Computed values

| formula | system | theory | remark | result |
|---|---|---|---|---|
| gaseous Fe(CO)3(OH2) | name: aquatricarbonyliron | binary-encounter-Bethe (BEB) theory on G0W0 levels//ωB97X-D3(BJ) | not checked against measurements | total electron-impact ionization cross section at the peak 16.8 Å²; electron energy at the peak of the ionisation cross section 96 eV |
| Ge(001)-(2×1)-Cl surface | reaction SiH4(g) + Cl* → SiH3* + HCl(g) (exchange with a surface group; the two bonds swap partners) at a surface Sn atom next to Ge, 2.56 nm² cell | HSE06-D3(BJ)//r²SCAN+rVV10 | not checked against measurements | adsorption energy prior to reaction, negative for binding -0.23 eV; ΔE$_{rxn}$ from the separated reactants to the separated products 0.09 eV; reaction energy ΔE, separated reactants → adsorbed products (before desorption) -0.02 eV; ΔE$_{des}$ of the gaseous product 0.12 eV |